DFT results

According to r2SCAN+rVV10, Br$_{8}$CeNa$_{2}$Sn (P2/m) has a ⟨q$_{Bader}$⟩(Na) of 0.87 e, a ⟨q$_{Bader}$⟩(Ce) of 2.02 e, a ⟨q$_{Bader}$⟩(Sn) of 1.38 e and a ⟨q$_{Bader}$⟩(Br) of -0.64 e.

At the r2SCAN+rVV10 level, ordered Cs$_{0.75}$K$_{0.25}$Cl (Cmmm) shows an a-axis hole mass m$_{h}$,a of 1.9 m_0, a hole effective mass along [001] of 2.0 m_0 and an effective mass of holes in the b direction of 3.3 m_0.

At the r2SCAN+rVV10 level, BaAg2SnSe2S2 (C2) shows a first-neighbor distance r(Sn–S) of 2.41 Å, a first-neighbor distance r(Ag–S) of 2.47 Å, a first-neighbor distance r(Sn–Se) of 2.53 Å and a first-neighbor distance r(Ba–S) of 3.33 Å.

At the DFT (r2SCAN) level, RuSiTi (Ima2) shows an absorptive part of the interband relative permittivity at 0.5 eV of 35, an absorptive part of the interband relative permittivity at 0.75 eV of 28, an absorptive part of the interband relative permittivity at 1 eV of 25, an absorptive part of the interband relative permittivity at 1.25 eV of 27, an absorptive part of the interband relative permittivity at 1.5 eV of 28 and an absorptive part of the interband relative permittivity at 2 eV of 30.